Calculated properties

We ran PBEsol on r2SCAN geometries on Mg diffusion via vacancies in IrO2 (iridium oxide) (P4_2/mnm) (substitutional on the Ir site, paired with an Ir vacancy, chemical potentials limited by the elemental phases or spontaneous vacancy formation, competing compounds neglected) (remark: the same calculation in r2SCAN missed its lab check; a structure wasn't relaxed in its final electronic state; diffusion in real samples may be far faster) and found that its activation energy of diffusion with equilibrium vacancies (Ir-rich) is 7.99 eV and its activation energy of diffusion with equilibrium vacancies (O-rich) is 5.33 eV. When Re diffusion via vacancies in TiSi2 (titanium disilicide) (Cmcm) (replacing titanium, paired with a titanium vacancy, axes a < c < b, rich limits from the pure elements or spontaneous vacancy formation, competing compounds not considered) is calculated with RPBE on r2SCAN geometries (remark: the same calculation in r2SCAN missed its lab check; an upper bound; diffusion in real samples may be far faster), the activation energy of diffusion with equilibrium vacancies (Ti-rich) is 6.53 eV and the activation energy of diffusion with equilibrium vacancies (Si-rich) is 5.15 eV. We ran r2SCAN meta-GGA on Ga diffusion via vacancies in ScAl (Pm-3m) (from Ga_Sc plus V_Sc, ground-state pair has Ga moved to the Al sublattice, rich-limit chemical potentials from the elements or vanishing vacancy formation energy, competing compounds neglected) (remark: this method missed its lab check; the whole cell distorts, so it may depend on the cell's size; an upper bound; diffusion in real samples may be far faster) and found that its activation energy of diffusion with equilibrium vacancies (Sc-rich) is 2.16 eV and its activation energy of diffusion with equilibrium vacancies (Al-rich) is 1.18 eV. When Au diffusion via vacancies in NbN (niobium nitride) (P-6m2) (substitutional on the Nb site, paired with a Nb vacancy, chemical potentials limited by the elemental phases or spontaneous vacancy formation, competing compounds neglected) is calculated with optB86b-vdW on r2SCAN geometries (remark: the same calculation in r2SCAN missed its lab check; diffusion in real samples may be far faster), the activation energy of diffusion with equilibrium vacancies (Nb-rich) is 5.88 eV and the activation energy of diffusion with equilibrium vacancies (N-rich) is 3.21 eV. We ran PBEsol on r2SCAN geometries on Fe diffusion via vacancies in RuTi (Pm-3m) (substitutional on the Ti site, paired with a Ti vacancy, chemical potentials limited by the elemental phases or spontaneous vacancy formation, competing compounds neglected) (remark: the same calculation in r2SCAN missed its lab check; an upper bound; diffusion in real samples may be far faster) and found that its activation energy of diffusion with equilibrium vacancies (Ru-rich) is 4.98 eV and its activation energy of diffusion with equilibrium vacancies (Ti-rich) is 6.49 eV. We ran PBEsol on r2SCAN geometries on Be diffusion via vacancies in TiN (titanium nitride) (Fm-3m) (substitutional on the N site, paired with a N vacancy, chemical potentials limited by the elemental phases or spontaneous vacancy formation, competing compounds neglected) (remark: the same calculation in r2SCAN missed its lab check; diffusion in real samples may be far faster) and found that its activation energy of diffusion with equilibrium vacancies (Ti-rich) is 2.16 eV and its activation energy of diffusion with equilibrium vacancies (N-rich) is 4.70 eV. When Be diffusion via vacancies in Nb2N (diniobium nitride) (P-31m) (substitutional on the Nb site, paired with a Nb vacancy, chemical potentials limited by the elemental phases or spontaneous vacancy formation, competing compounds neglected) is calculated with optB86b-vdW on r2SCAN geometries (remark: the same calculation in r2SCAN missed its lab check; diffusion in real samples may be far faster), the activation energy of diffusion with equilibrium vacancies (Nb-rich) is 5.31 eV and the activation energy of diffusion with equilibrium vacancies (N-rich) is 3.73 eV. When Y diffusion via vacancies in NbSi2 (niobium disilicide) (P6_222) (substitutional on the Nb site, paired with a Nb vacancy, chemical potentials limited by the elemental phases or spontaneous vacancy formation, competing compounds neglected) is calculated with PBEsol on r2SCAN geometries (remark: the same calculation in r2SCAN missed its lab check; an upper bound; diffusion in real samples may be far faster), the activation energy of diffusion with equilibrium vacancies (Nb-rich) is 8.40 eV and the activation energy of diffusion with equilibrium vacancies (Si-rich) is 6.43 eV. We ran RPBE on r2SCAN geometries on Sb diffusion via vacancies in HfN (hafnium nitride) (Fm-3m) (substitutional on the Hf site, paired with a Hf vacancy, chemical potentials limited by the elemental phases or spontaneous vacancy formation, competing compounds neglected) (remark: the same calculation in r2SCAN missed its lab check; diffusion in real samples may be far faster) and found that its activation energy of diffusion with equilibrium vacancies (Hf-rich) is 4.57 eV and its activation energy of diffusion with equilibrium vacancies (N-rich) is 3.80 eV. We ran PBEsol on r2SCAN geometries on In diffusion via vacancies in Mo3Al (Pm-3n) (substitutional on the Mo site, paired with a Mo vacancy, chemical potentials limited by the elemental phases or spontaneous vacancy formation, competing compounds neglected) (remark: the same calculation in r2SCAN missed its lab check; an upper bound; diffusion in real samples may be far faster) and found that its activation energy of diffusion with equilibrium vacancies (Mo-rich) is 5.81 eV and its activation energy of diffusion with equilibrium vacancies (Al-rich) is 5.49 eV. We ran optB86b-vdW on r2SCAN geometries on Re migration by the vacancy mechanism in WC (P-6m2) (on W's site, paired with a vacancy of W, rich limits set by the pure elements or spontaneous vacancies, ignoring other compounds) (remark: the same calculation in r2SCAN missed its lab check; diffusion in real samples may be far faster) and found that its activation energy of diffusion with equilibrium vacancies (W-rich) is 10.52 eV and its activation energy of diffusion with equilibrium vacancies (C-rich) is 10.03 eV. We ran optB86b-vdW on r2SCAN geometries on Cd migration by the vacancy mechanism in RuAl (Pm-3m) (on Ru's site, paired with a vacancy of Ru, rich limits set by the pure elements or spontaneous vacancies, ignoring other compounds) (remark: the same calculation in r2SCAN missed its lab check; an upper bound; diffusion in real samples may be far faster) and found that its activation energy of diffusion with equilibrium vacancies (Ru-rich) is 3.81 eV and its activation energy of diffusion with equilibrium vacancies (Al-rich) is 2.55 eV.